Calculated properties

We ran r2SCAN meta-GGA on CoBaH₇ (Imm2) and found that its formation energy from the elements is -0.26 eV atom⁻¹.

We ran r²SCAN+rVV10 on As (Im-3m) and found that its formation energy from the elements is 0.57 eV atom⁻¹. Experimentally, As (yellow) has a formation enthalpy of 14.6 kJ/mol (relative to gray arsenic).

We ran r2SCAN meta-GGA on NaGaTi2O6 (Pm) (no spin) and found that its formation energy from the elements is -2.79 eV atom⁻¹.

We ran r2SCAN meta-GGA on Zr6FeAl2 (P-62m) and found that its formation energy from the elements is -0.27 eV atom⁻¹.

When Cs2K3AgAs2 (C2221) is calculated with r²SCAN+rVV10, the formation energy from the elements is -0.47 eV atom⁻¹.

When NbTiEuO₆ (P2₁2₁2₁) is calculated with r2SCAN meta-GGA, the formation energy from the elements is -3.20 eV atom⁻¹.

When Co2Pt4Ga (C2/m) is calculated with r2SCAN meta-GGA, the formation energy from the elements is -0.28 eV atom⁻¹.

When clinopyroxene FeLiSi₂O₆ (C2/c) is calculated with r2SCAN meta-GGA, the formation energy from the elements is -2.59 eV atom⁻¹.

When CuYBaTe₃ (Cmcm) is calculated with r²SCAN+rVV10, the formation energy from the elements is -1.48 eV atom⁻¹.

We ran r²SCANh on YLi₅O₄ (C2/m) and found that its formation energy from the elements is -2.43 eV atom⁻¹.

When Li₂BeH₇N₃ (P1) is calculated with HSE06 hybrid DFT, the formation energy from the elements is -0.51 eV atom⁻¹.

When Li₂NaBN₂ (I4/mmm) is calculated with r2SCAN meta-GGA, the formation energy from the elements is -0.87 eV atom⁻¹.